CsVSe3 in C222_1, no. 20; HSE06; computed band gap: 0.00 eV
CdZnO2(010) surface in Pna2_1, no. 33, 3.4 Å slab; HSEsol; computed band gap: 3.19 eV
LaRu2AlInB in P4mm, no. 99; PBEsol+DMFT; computed band gap: 0.00 eV
Sn2BiSbSe5 in Cm, no. 8; rVV10; computed band gap: 0.00 eV